Calculated properties

- triclinic Br6 Cs1 H1 Tc1 (P-1): HSE calculated smallest valence-to-conduction band separation at the same k-point 2.52 eV